Calculated properties

DFT-r2SCAN gives a Ga atom (bonded to 4 O; 3.65 Å from the defect) at an O vacancy (charge +2; the missing O was bonded to 2 In and 1 Zn; nearest metals Zn at 2.0 Å, In at 2.1 Å, In at 2.3 Å, Zn at 2.7 Å and Zn at 3.1 Å) in amorphous InGaZnO4 (a-InGaZnO4) (remark: not checked against measurements; a learned potential made the glass; without the cell's charged background, about 0.2 eV higher per unit of positive charge; with the core hole its sign may differ) a Ga 1s binding energy shift in the initial-state approximation, relative to the Ga mean in the pristine film of 0.25 eV and an initial-state chemical shift of the Ga 1s XPS binding energy from the same atom's defect-free value of 0.10 eV.